Calculated properties

TaTi3 [Imm2], (100)-oriented surface, d_slab = 4.2 Å by SOGGA -> work function 3.52 eV
GaPd2Y, (100)-oriented film, ca. 7 Å thick, outermost gallium exchanged for indium by DFT-HSE06 -> work function 4.29 eV
WSi [P4/nmm], (100)-oriented surface, d_slab = 11.0 Å by HISS -> work function 4.35 eV
SnTi4C2Se [P-6m2], (11-20)-oriented surface, d_slab = 4.8 Å by r²SCAN+rVV10 -> work function 3.82 eV
ScHfP2 [R-3m], (10-10) surface, 6.4 Å film by optB86b-vdW -> work function 4.19 eV
HfY5N6 [C2/m], (010)-oriented surface, d_slab = 10.1 Å by DFT-r2SCAN -> work function 2.79 eV
ReMo2SSe5 [Cm], 2D form, 1 monolayer by HSE06+D3(BJ) (remark: doubtful) -> work function 4.19 eV
La5Ca [P4/mmm], (110)-oriented surface, d_slab = 5.1 Å by DFT-r2SCAN -> work function 2.75 eV
In3Mg2 [R-3m], (0001)-oriented surface, d_slab = 12.2 Å by DFT-r2SCAN -> work function 4.18 eV
Mg4HfAg5 [P4/mmm], (101) surface, 12.5 Å film by DFT-PBEsol -> work function 3.92 eV
Ni2Sc2Si [Immm], (100)-oriented surface, d_slab = 7.8 Å by DFT (LDA) -> work function 4.19 eV
AgNbTaS4, 2D form by r²SCAN+SOC (remark: doubtful) -> work function 5.92 eV
Ag3Y2Ba [P4/mmm], (110)-oriented surface, d_slab = 10.5 Å by EV93 -> work function 2.45 eV
CuPt2, (001)-oriented film, ca. 11 Å thick, outermost platinum exchanged for nickel by r²SCAN+SOC -> work function 4.60 eV
Pd2ScMg2 [P-3m1], (0001)-oriented surface, d_slab = 11.0 Å by r²SCAN+SOC -> work function 3.43 eV
MoPt5 [P-62m], (10-10) surface, 16.6 Å film by DFT-r2SCAN -> work function 5.29 eV